Calculated properties

crystal & space group & system & functional & remark & result \\
\hline
BN (boron nitride) & F-43m & nitrogen-on-boron antisite defect, net magnetization 0 μB (q = 0), 1 μB (q = -1) & DD-r²SCAN & a lower electronic state was found; such values missed their lab check & vertical photoionization energy (electron release from charge -1) 3.71 eV; vertical emission energy if radiative (hole capture at charge -1) 2.97 eV \\
rearranged form of fluorinated α-Al2O3(1-102), with terminal F and bridging F, after replacing 2.5 O per nm² by 2 F each & - & cell area 1.22 nm² & HSE06//r²SCAN+rVV10 & a rebuilt layer, which a real surface needn't reach & shift of the vacuum level from the unmodified surface (against the potential deep in the slab) 0.88 eV \\
a Si vacancy near the interface of Si2N2O on Si(001) & - & 9.0 Å into the Si from interface 2, at a site bonded to 4 Si & HSE & one site in one model; the defect moves or rebonds away from this site; this method missed its lab check & isotropic Si-29 hyperfine coupling of the atom with the most spin (charge state -1) -259.0 MHz \\
near-interface oxygen vacancy in a-La2O3/a-SiO2 & - & interface 1, depth 4.1 Å into a-La2O3, 4 lanthanum neighbors & HSE & one site in one model; the glass itself may hold the carrier; a lower electronic state wasn't relaxed; not converged with the cell's size; this method missed its lab check & vertical level above valence band of amorphous La2O3 (charge +1 to 0) 4.79 eV; relaxation energy after the vertical transition (charge +1 to 0) 0.71 eV; vertical level above valence band of amorphous La2O3 (charge 0 to +1) 3.35 eV; relaxation energy after the vertical transition (charge 0 to +1) 0.74 eV; mass-weighted displacement ΔQ between the charge states (+1/0) 4.5 amu^½ Å \\
Ta replacing Al at the Σ9 (221) symmetric tilt boundary about [1-10] in CsCl-type NiAl & - & solute swapped for an Al atom 2.7 Å from the plane of the boundary, one per 0.74 nm² of boundary area & r²SCAN & not checked against measurements & segregation energy from a substitutional site in bulk NiAl (negative if bound) -0.74 eV \\
gas-phase ligand exchange between SiHCl2CH2CH3 and Zn(C2H5)2 to form SiHCl(CH2CH3)2 and Zn(C2H5)Cl & - & - & transition-state theory with Eckart tunneling on PBE0-D3(BJ)//ωB97X-D3(BJ) & not checked against measurements & log10 of the rate constant in cm³ molecule⁻¹ s⁻¹ (100 °C, high-pressure limit) -27.7; log10 of the rate constant in cm³ molecule⁻¹ s⁻¹ (200 °C, high-pressure limit) -25.2; log10 of the rate constant in cm³ molecule⁻¹ s⁻¹ (300 °C, high-pressure limit) -23.6; log10 of the rate constant in cm³ molecule⁻¹ s⁻¹ (400 °C, high-pressure limit) -22.4 \\
cubic scandia & Ia-3 & magnesium on the scandium site, 6-fold O-coordinated Sc site, mean distance 2.12 Å, total magnetic moment 1 μB for q = 0 and 0 μB for q = -1, metastable configuration for q = -1 & HSE & the same atoms are lower as another defect; such energies were too low in their lab check & vertical emission energy if radiative (electron capture at charge 0) 3.56 eV; vertical photoionization energy (hole release from charge 0) 2.15 eV \\
SiH2I on Ni/Si-terminated NiSi(111) at an EtCp precoverage of 1.9 per nm² & - & A = 1.54 nm² & RPBE//rev-vdW-DF2 & the same calculation in rev-vdW-DF2 missed its lab check on clean surfaces & formation energy (against SiH4(g), HI(g) and H2(g)) -1.12 eV \\
diamond-cubic germanium & Fd-3m & nitrogen on a lattice site complexed with aluminum on a lattice site, net magnetization 0 μB (q = 0), 1 μB (q = -1) & r²SCAN + one-dimensional multiphonon theory with HSE06 coupling & one charge is never the lowest (negative U); the carrier changes its orbital on the way; from an extrapolated curve; such values missed their lab check badly, and real capture can be far faster & direct multiphonon capture cross-section at 300 K (electron capture at charge 0) 5.1e-14 cm² \\
Ir(111)-(2×2) with 0.25 ML of O in fcc sites & - & surface O atom (bonded to Ir, and to W of the adsorbate; 0.8 Å above the adsorbate-free surface's top heavy atom) beside intact adsorbed WOCl4, coverage 0.98 × 10¹⁴ cm⁻² & r²SCAN on r²SCAN+rVV10 geometries & partly dissociated, with a bond stretched by over 18%; at best metastable, as a reacted form is lower; a bond of the surface opens & Bader charge of O (ground state) -0.95 e; Bader charge of O (with the core hole, counting its charge) -0.66 e \\
an interstitial O2 molecule in amorphous Ga-Zn oxide (Ga:Zn = 1:5) & - & mean over sites beside voids & HISS & a learned potential made the glass; not checked against measurements; it may sooner change its charge at most sites; a lower hop is often missed; one hop doesn't show how mobile it is & lowest single-hop barrier (charge 0, O2 moves to another place) 1.85 eV \\
TiB2 (titanium diboride) & P6/mmm & lanthanum on the titanium site & r²SCAN & not checked against measurements; may not be converged with the cell's size & solution energy (against bulk La and bulk Ti) 7.57 eV \\
the gas-phase protolysis W(CH3)4(OH)2 + H2O → W(CH3)3(OH)3 + CH4 & - & - & ωB97M-V//ωB97X-D3(BJ) & this method missed its lab check on activation energies & activation enthalpy at 298 K (from separated reactants, singlet path) 51.8 kJ/mol \\
Ti (titanium) & P6_3/mmc & freestanding [10-10]-oriented nanowire, 0.78 nm in diameter,, periodic cell of 14 atoms, current parallel to the wire, at 300 K & PBEsol on rescaled r²SCAN geometries & not checked against measurements; partly reconstructed from the ideal cut; a lower magnetic state may have been missed; functionals differ widely on its moments & ballistic conductance 4.99 G₀; ballistic conductance per cross-sectional area 0.830 ×10¹⁵ S/m²; ratio to the bulk's ballistic conductance per area 1.32; ratio to the bulk's conductivity (at the same constant relaxation time) 0.871; share of the ballistic conductance in the majority spin channel 47 % \\
amorphous indium-gallium oxide (2:1 In:Ga) & - & 12 non-hydroxyl O atoms (those within 4 Å of the defect) at interstitial H (charge +1; as a hydroxyl; nearest metals Ga at 2.5 Å, In at 2.7 Å, In at 2.8 Å, Ga at 3.1 Å and In at 3.1 Å) & r²SCAN & not checked against measurements; a learned potential made the glass; includes a lasting rearrangement of the glass; without the cell's charged background, about 0.2 eV higher per unit of positive charge & mean initial-state O 1s binding-energy shift (relative to the same atoms without the defect) 0.02 eV \\
amorphous gallium-zinc oxide (2:1 Ga:Zn) & - & O atom (bonded to 2 Ga; to 3 Ga without the defect; 3.73 Å from the defect) at interstitial H (charge -1; as a hydroxyl; nearest metals Zn at 2.3 Å, Ga at 2.4 Å, Ga at 2.5 Å, Zn at 2.6 Å and Ga at 3.3 Å) & r²SCAN & not checked against measurements; a learned potential made the glass; it may ionize in a larger cell; metals trap two of the electrons; without the cell's charged background, about 0.2 eV higher per unit of positive charge; with the core hole its sign may differ & initial-state O 1s binding-energy shift (relative to its element's mean in the defect-free film) -0.53 eV; initial-state O 1s binding-energy shift (relative to the same atom without the defect) -0.79 eV \\
the reaction CH3C(C)(CH2)NH2* → CH3C(CH2)NH2* + C* on Pt(111) & - & - & optB88-vdW//rev-vdW-DF2 & not checked against measurements & reaction energy (each species adsorbed separately) -0.48 eV \\
decomposition Al(N(CH3)2)2(EtCp)(a) → Al(N(CH3)2)2(a) + EtCp(a) on the (10-11) facet of Ni2Al3, Al-terminated & - & - & optB88-vdW//rev-vdW-DF2 & the same calculation in rev-vdW-DF2 missed its lab check & energy of the transition state relative to the gas-phase reactant -2.89 eV \\
a-InGaZnO4 model prepared by cooling at 3 K/ps & - & O atom (neighbours Zn at 1.86 Å (which has 4 O), Ga at 1.88 Å (4 O), Ga at 2.00 Å (5 O); 3.58 Å from the defect) at an O vacancy with one H 2.3 Å away (charge -1; as H on metal; the missing O was bonded to 2 In and 1 Ga; the metals nearest to the vacant site are Ga at 1.4 Å, In at 1.8 Å, In at 2.2 Å, Ga at 3.3 Å and Zn at 3.5 Å) & LAK ΔSCF on r²SCAN geometries & not checked against measurements; a learned potential made the glass; metals trap two of the electrons, and in HSE06 such forms are almost never as stable as charge +1; without the cell's charged background, about 0.2 eV higher per unit of positive charge & core-level O 1s binding-energy shift (relative to its element's mean in the defect-free film) -0.47 eV \\
h-BN-like GaN with 33.3% Lu substitution on the cation sublattice, layers constrained to be planar & - & on a wurtzite-phase (0001) template at -3% epitaxial strain, single quasirandom Ga32Lu16N48 supercell & DFT-LDA & not checked against measurements & lattice constant a 3.227 Å; lattice constant c 5.775 Å \\
MgZnSe2 & P-4m2 & gadolinium on the zinc site, alloy with an ordered atomic arrangement & HSE06 + a hydrogenic model with r²SCAN's band mass & the host's gap may be too narrow; this method missed its lab check; 4f levels left out & transition level above valence band (+1/0) 2.90 eV; transition level below conduction band (+1/0) 0.04 eV \\
F/Si(100)-(2×1) with F-Si-Si-F dimers & - & etch step (*Si)2(*SiF)SiF → the surface without it + SiF2(g) (SiF2 leaving, with its neighbour's F; biaxially strained by +2%), in-plane cell area of 1.23 nm² & transition-state theory on RPBE//r²SCAN+rVV10 & r2SCAN+rVV10 missed its lab check on barriers; for the first to leave a perfect terrace & log10 of the rate constant of crossing the barrier in s⁻¹ (25 °C) -57.6; log10 of the rate constant of crossing the barrier in s⁻¹ (250 °C) -26.0; log10 of the rate constant of crossing the barrier in s⁻¹ (600 °C) -9.2 \\
SiO2(0001) (α-quartz) with 9.7 geminal silanols/nm², post-modified with 0.7 HF/nm² & - & recoil ejection of H2O from the surface, centre-of-mass kick of H2O away from the surface along its normal, not covalently bonded, O lying 0.68 Å below the highest atom, 1.44 nm² cell, 0 K & r²SCAN & not checked against measurements & frozen-atom removal energy (to take neutral H2O far away with every atom frozen) 0.78 eV \\
borophosphosilicate glass with three B and two P to 14 Si (modelled as Si28B6P4O75) & - & reaction Si-O + HBr → Si-Br + H-O of one molecule with one Si-O bond, at one 1.62 Å bond picked for a low transition state, with the attacked Si bonded to 4 O, and the leaving O to 2 Si at an angle of 137° to the bond & r²SCAN+rVV10 & the glass is a bond-switching model & zero-point correction to the energy of the molecule beside the bond before it reacts (relative to the free gas and the empty glass) 0.03 eV; zero-point correction to the reaction energy (from the free gas and the empty glass) 0.14 eV \\